crystal  space group  case  functional  remark  result
Sc3RuAl3Sn2  P-62m  -  MACE-MPA-0 (machine-learned potential)  -  elastic constant C44 60.59 GPa; Poisson's ratio from the Hill-averaged bulk and shear moduli 0.252; longitudinal sound speed in the polycrystalline material 5.145 km s⁻¹; shear sound speed (polycrystalline) 2.964 km s⁻¹; Debye temperature from elastic constants 363.2 K
Ga4Te3Se3  P1  at 8 GPa  r2SCAN  -  relative volume variation -16.01 %
Zr3GeO8  P-43m  -  PBEsol  -  incompressibility 233 GPa
WNi2Au  P4/mmm  -  r2SCAN  -  bulk resistivity × MFP, basal plane 7.907 10⁻¹⁶ Ω m²; ρλ along the c-axis 10.45 10⁻¹⁶ Ω m²
ordered HfSe1.5Te0.5  P3m1  -2.25% uniaxial strain along [1-100]  HSE06+D3(BJ)  -  calculated energy band gap 0.0 eV
Ti5Sn  Cmmm  -  HSE06  without LO-TO splitting  maximum zone-center phonon frequency (no LO-TO splitting) 300 cm⁻¹
ordered Ta0.6Nb0.4N  P-6m2  -  r2SCAN  -  average volume per atom 11 Å^3/atom
CaZn2SSe2  I-4m2  -  r2SCAN  -  electron effective mass 0.21 m0
Al2CO  P-4m2  -1% biaxial strain in the (001) plane  PBEsol  -  average volume per atom 11 Å^3/atom
antifluorite Li2O  -  +4.5% uniaxial strain along [111]  HSE06@PBE  -  calculated direct band gap 6.791 eV
KTlPb2Cl6  R3  -  PBEsol  -  frequency of the lowest Γ-point optical mode (negative values denote imaginary frequencies) 38.98 cm⁻¹
AgAl4Si  R-3m  -  PBEsol  -  density of states N(E) averaged over approximately EF ± 0.2 eV 0.287 states/eV per atom; isotropic shear modulus μ (Hill approximation) 34.06 GPa; polycrystalline Young's modulus (Hill) 90.14 GPa; elastic constant C11 137.4 GPa; elastic constant C12 70.27 GPa; elastic constant C13 53.34 GPa